According to r²SCAN+rVV10, bis(1-dimethylamino-2-methyl-2-propoxo)tin adsorbed on hydroxylated α-Al2O3(0001), with 15.3 bridging OH per nm² (intact molecule, surface coverage 0.73 nm^-2) (remark: partly dissociated, with a bond stretched by over 18%) has a net Bader charge on the adsorbate of 0.01 e and a vacuum level shift on adsorption of 0.02 eV.
At the r²SCAN-D4//PBE0-D3(BJ) level, the gas-phase reaction Zn(thd)2 → Zn(thd) + thd (thd: 2,2,6,6-tetramethyl-3,5-heptanedionato) (remark: not checked against measurements) shows a bond dissociation enthalpy at 298 K of 414.9 kJ/mol.
According to rev-vdW-DF2//r²SCAN+rVV10, the reaction Hf(NMe2)4 → C8H23HfN4* + H* (by C-H scission; Hf(NMe2)4 = tetrakis(dimethylamido)hafnium) at a full inhibitor layer of acetic acid (bound by AcOH → C2H3O2* + ½ H2; 6.8 per nm²), less one molecule per cell, on Co(0001) (clean surface) (1.47 nm² supercell) (remark: not checked against measurements; an unconfirmed saddle) has a transition-state energy (relative to the separated reactants) of 0.86 eV and an activation barrier (from the adsorbed state) of 1.59 eV.
At the transition-state theory on r²SCAN+rVV10 level, the reaction Ru(tmm)(CO)3 → Ru(tmm)(CO)3* (between the inhibitors; Ru(tmm)(CO)3 = tricarbonyl(trimethylenemethane)ruthenium) at a full inhibitor layer of thiophene (bound by thiophene → C4H4S*; 2.5 per nm²), less one molecule per cell, on Ru(0001) (clean surface) (lateral cell area 1.57 nm², under 10 Pa of gas) (remark: not checked against measurements; from a constrained structure, not a true saddle; the top may be a constrained point on the way into the layer; with estimated vibrations) shows a log10 of the prefactor of the reaction from the adsorbed state in s⁻¹ (250 °C) of 12.8 and a log10 of the rate constant of the reaction from the adsorbed state in s⁻¹ (250 °C) of 11.3.
At the r²SCAN+rVV10 on rescaled PBEsol geometries level, the B step (close-packed, with a triangular microfacet) on the (111) surface of Cu in Fm-3m (unreconstructed, one layer high, from the vicinal (775) surface with terraces 13.8 Å wide) (remark: this method missed its lab check) shows a step formation energy per period of 313 meV and a step formation energy per length of 123.8 meV/Å.
At the transition-state theory with Eckart tunneling on r²SCAN-D4//ωB97X-D3(BJ) level, the gas-phase silylation Ru(C2H5)Cp(CO)2 + SiHCl3 → Ru(SiCl3)Cp(CO)2 + C2H6 (remark: not checked against measurements; part of the path wasn't followed, so the barrier may be higher) shows a log10 of the rate constant in cm³ molecule⁻¹ s⁻¹ (100 °C, high-pressure limit) of -35.8, a log10 of the rate constant in cm³ molecule⁻¹ s⁻¹ (200 °C, high-pressure limit) of -31.5, a log10 of the rate constant in cm³ molecule⁻¹ s⁻¹ (300 °C, high-pressure limit) of -28.6 and a log10 of the rate constant in cm³ molecule⁻¹ s⁻¹ (400 °C, high-pressure limit) of -26.6.
According to harmonic transition-state theory on RPBE//rev-vdW-DF2, the reaction MoCp2* + H* → Mo(Cp)* + CpH* on Mo(111) (remark: the saddle is only one stage's, and another may be higher; DFT didn't follow the whole path) has a log10 of the forward rate constant in s⁻¹ (200 °C, per site at unit coverages) of -2.1, a log10 of the forward rate constant in s⁻¹ (300 °C, per site at unit coverages) of 0.5, a log10 of the forward rate constant in s⁻¹ (400 °C, per site at unit coverages) of 2.4 and a log10 of the backward rate constant in s⁻¹ (300 °C, per site at unit coverages) of -2.2.
At the LAK level, N_O in an amorphous-HfO2 stack with TaN(001) electrodes on both sides (in amorphous HfO2, 8.2 Å from the outermost electrode layer at interface 1, site with 3 Hf nearest neighbours, areal density 8.0×10¹³ cm⁻²) (remark: one site in one model) shows a number of Bader electrons that the electrode gains from the defect of -0.06 and a Bader charge of the N atom of -1.69 e.